Simulation summary

formula	symmetry	case	theory	remark	result
MoP	P-6m2, hexagonal	isolated 1.13 nm thick (11-20) slab, 7-atomic-layer slab, ordered N adsorption on the top side at a coverage of 5.6 × 10¹⁴ atoms/cm², conduction along [1-100] at 300 K	PBEsol on rescaled r2SCAN geometries	not checked against measurements; functionals differ widely on its moments	ballistic conductance divided by width (G_b/W) 4.42 G₀/nm; G_ballistic/A 0.304 ×10¹⁵ S/m²; bulk-normalized ballistic conductance per area 0.491; ratio of electrical conductivity to that of the bulk for a common constant relaxation time 0.154
OH-terminated α-cristobalite SiO2(101) with 4.9 single Si-OH groups per nm²	-	band of the O-H stretch of weakly hydrogen-bonded OH bonded to Si (4 modes per cell) at the reacting site before the step O-MoOCl3* + H2O → O-MoOCl2(OH)* + HCl (earlier: MoOCl4 binds at O-H and loses Cl as HCl), slab model with a cell area of 1.6 nm²	r2SCAN+rVV10	such values missed their lab check in r2SCAN+rVV10	intensity-weighted average harmonic wavenumber 3749 cm-1; harmonic wavenumber ν̃ of the deuterated analogue (D instead of H) 2731 cm-1
GaN	-	Be_{Ga}-F_{i}, charge -1, spin 1/2, about Cs symmetry, nucleus: F with 1 Be at 1.54 Å, part of the defect, 2.05 Å from the atom with the most spin	HSE06	in a test radical the isotropic part was over 25% off the all-electron value	principal fluorine-19 hyperfine coupling closest to zero 326 MHz; middle-magnitude ¹⁹F HFC tensor principal component 327 MHz; largest-magnitude ¹⁹F HFC tensor principal component 942 MHz; core contribution to the ¹⁹F Fermi-contact hyperfine coupling -137 MHz
ZnO	-	C_{O}, overall spin moment 0 μB when the defect charge is +4, 1 μB when it is +3	DD-r2SCAN + one-dimensional multiphonon theory with HSE06 coupling	the same atoms are lower as another defect; one charge is never the lowest (negative U); an unsure charge correction; from an extrapolated curve; near or past the s-wave limit, so it only shows fast capture; such values missed their lab check badly, and real capture can be far faster	direct multiphonon electron capture cross-section at 300 K, charge state +4 1.8e-12 cm²
dissociation of adsorbed SiH2OC(CH3)(CHC(CH3)(O)) into adsorbed SiHOC(CH3)(CHC(CH3)(O)) and an adsorbed H atom on the (111) surface of Pt	-	-	r2SCAN+rVV10//rev-vdW-DF2	the same calculation in rev-vdW-DF2 missed its lab check; the saddle is mainly another motion than the bond's breaking	forward activation barrier from the adsorbed reactant 0.07 eV
third intermediate in the aqueous cleavage of the Si-N bond of SiCl(OH)2-NHSiH3 (a cluster model of nitride with leftover Cl) by HF with H3PO4	-	3 further explicit waters, etchant at 1 mol/L, its parts already together, associative path; at this point: adduct	B3LYP-D4/C-PCM	-	Si–N_LG distance (LG: leaving group) 1.971 angstrom; new-bond length d(Si–F) 1.690 angstrom; ∠(new ligand–central atom–leaving group) 86 degrees
GaP	F-43m, cubic	knocked-on phosphorus atom, 144-atom cell, T = 0 K, struck atom bound to 4 Ga atoms, initial momentum tilted about 3° from [-1-1-1] and 3° from the direction of a bonding partner, Ga atom 2.4 Å forward along the recoil axis at a lateral offset of 0.1 Å	r2SCAN molecular dynamics	not checked against measurements; the pseudopotentials are a few % off in the closest collision; from the kinematics of one head-on collision with a free atom	minimum incident H ion energy to transfer the threshold displacement energy (any surviving defect) 112 eV; minimum incident He ion energy to transfer the threshold displacement energy (any surviving defect) 33.8 eV; minimum incident B ion energy to transfer the threshold displacement energy (any surviving defect) 17.9 eV; minimum incident F ion energy to transfer the threshold displacement energy (any surviving defect) 14.5 eV; minimum incident Ar ion energy to transfer the threshold displacement energy (any surviving defect) 13.9 eV; minimum incident As ion energy to transfer the threshold displacement energy (any surviving defect) 16.6 eV
the reaction SiH2Cl2* → SiHCl2* + H* on Si-terminated tetragonal WSi2(112) precovered with 8.0 Cl per nm²	-	1.24 nm² cell	harmonic transition-state theory on optB88-vdW//rev-vdW-DF2	the same calculation in rev-vdW-DF2 missed its lab check on clean surfaces' barriers; the surface itself rearranges; the layer rearranges into a lower form than its reference; the layer has a lower arrangement that the search missed; counts from the reactant's rearranged layer; the top may be too high, as its layer is in a higher form than the reactant's; may include a further rebuilding of the surface	log10 of the forward rate constant in s⁻¹ at 200 °C -11.5; log10 of the forward rate constant in s⁻¹ at 300 °C -7.4; log10 of the forward rate constant in s⁻¹ at 400 °C -4.5
amorphous Al2O3 between TaN(001) electrodes	-	mean line of the regular Ta atoms inside the electrode in a stack	r2SCAN ΔSCF	one small model of the interface; the stack has a lower, rebuilt form	Ta 4f chemical shift with respect to TaF5 vapour (solid's binding energy from the Fermi level, vapour's from the vacuum level) -11.77 eV
perovskite cell of 8 CaTiO3 units with co-substitution of 2 Ca by Ba and 2 Ti by Zr	-	single quasirandom configuration, fully relaxed at zero pressure	r2SCAN+rVV10	not checked against measurements; the perovskite cell's tilts and polarity may come from its cation order	total energy minus the combined energy of 0.75 CaTiO3 and 0.25 BaZrO3, each in the perovskite structure 211.5 meV per formula unit
SiC	F-43m, cubic	stretched along [100] with all other stress components relaxed to a constant 4 GPa hydrostatic pressure, stress and strain in excess of their hydrostatic values	r2SCAN	on a k-mesh that may miss the band edges	calculated energy gap E_g at tensile strain ε = 12.5% 0.95 eV; calculated energy gap E_g at tensile strain ε = 15% 0.81 eV; calculated energy gap E_g at tensile strain ε = 17.5% 0.66 eV; calculated energy gap E_g at tensile strain ε = 20% 0.52 eV; calculated energy gap E_g at tensile strain ε = 22.5% 0.40 eV; calculated energy gap E_g at tensile strain ε = 25% 0.27 eV
TiO2 (anatase, 16 f.u.) with Ti partially replaced by 1 Nd and 1 Ta	-	energetically preferred among sampled configurations, mechanically free, P1 structure, axes a ≤ b of the anatase parent cell	PBEsol	the same calculation in PBEsol on the r2SCAN+rVV10 structure missed its lab check	ion-clamped dielectric constant in the a direction 6.32; ε_∞ along b 6.33; optical permittivity ε_∞ along c 5.77
cubic ZnS	-	Al_{Zn}-V_{S}, minimum-energy configuration at every charge state	HSE06	not checked against measurements	lowest diagonal component of the elastic dipole tensor in its principal axes, for charge state -1 and a Fermi level at the valence band edge (positive if it swells the crystal) -11.8 eV; intermediate principal double-force moment of the defect (elastic dipole, positive = expansive), charge -1, Fermi level at the top of the valence band -11.1 eV; largest elastic dipole eigenvalue at charge -1, Fermi energy at the valence-band maximum (positive if the lattice expands) -2.1 eV
TaN	P-62m, hexagonal	Sn_{Ta}, lowest-energy inequivalent site	RPBE on r2SCAN geometries	not checked against measurements; may not be converged with the cell's size	defect formation energy of dissolved Sn, chemical potentials fixed by bulk Sn and bulk Ta 3.87 eV
InGaZnO4 in a low-density amorphous state at 5.24 g/cm³	-	Ga atom (neighbours O at 1.82, 1.83 and 1.85 Å; H at 1.59 Å; nearest metal Zn at 2.86 Å; 1.59 Å from the defect) at an O vacancy with one H 2.5 Å away (charge -1; as H on metal; the missing O was bonded to 1 In and 2 Zn; the metals nearest to the vacant site are Zn at 1.2 Å, In at 1.9 Å, Zn at 2.8 Å, Ga at 3.1 Å and Ga at 3.4 Å)	r2SCAN	such values missed their lab check; a learned potential made the glass; metals trap two of the electrons, and in HSE06 such forms are almost never as stable as charge +1	⁷¹Ga quadrupolar coupling constant C_Q 5.0 MHz; EFG asymmetry parameter η 0.16
Al(N(CH3)2)3 adsorbed on Al-terminated θ-CuAl2(001) precovered with 3.3 (Cp) per nm²	-	1.83 nm² cell	RPBE//rev-vdW-DF2	the same calculation in rev-vdW-DF2 missed its lab check on clean surfaces; it binds differently on the clean surface	adsorption energy penalty vs. the clean surface (positive = weaker binding) 1.61 eV